First-principles data

At the HISS level, the Mo$_{\mathrm{i}}$ defect in alpha-Al$_2$O$_3$ (net spin 2 μB at charge +2 and 1 μB at charge +1) (remark: such values missed their lab check) shows an emission width at 0 K (electron capture at charge +2) of 0.76 eV and an emission width at 0 K (hole capture at charge +1) of 0.77 eV.

At the HISS level, the Se$_{\mathrm{Si}}$–Cl$_{\mathrm{i}}$ pair in Si (net spin 0 μB at charge +1 and 1 μB at charge 0) (remark: it has rearranged away from the named sites; depends on the cell's size; such values missed their lab check) shows an emission width at 0 K (hole capture at charge 0) of 0.06 eV.

At the r²SCAN level, the Sc$_{\mathrm{Hf}}$–Cu$_{\mathrm{i}}$ pair in monoclinic HfO$_2$ (P2$_1$/c) (net spin 1 μB at charge +1 and 0 μB at charge 0) (remark: such values missed their lab check) shows an emission width at 0 K (electron capture at charge +1) of 0.43 eV.

According to HISS, the Be$_{\mathrm{Si}}$–Ti$_{\mathrm{Si}}$ pair in 4H-SiC (on the hexagonal site of Si and the quasi-cubic site of Si, net spin 2 μB at charge 0 and 1 μB at charge -1) (remark: the spin is unsure; such values missed their lab check) has an emission width at 0 K (electron capture at charge 0) of 0.48 eV.